Simulation summary

r2SCAN run on InGaZnO4 in the amorphous state, O atom (bonded to 1 In, 1 Ga and 1 Zn; 3.21 Å from the defect) at an O vacancy holding one H (charge +1; as H on metal; the missing O was bonded to 2 Ga and 1 Zn; nearest metals Ga at 1.8 Å, Zn at 1.8 Å, Ga at 2.9 Å, Zn at 3.8 Å and Ga at 3.9 Å) (remark: not checked against measurements; a learned potential made the glass; without the cell's charged background, about 0.2 eV higher per unit of positive charge; with the core hole its sign may differ) finished: O 1s BE shift (initial state only) vs. mean O BE of the defect-free film = 0.08 eV, initial-state contribution to the O 1s binding energy shift, referenced to the same atom with no defect present = 0.26 eV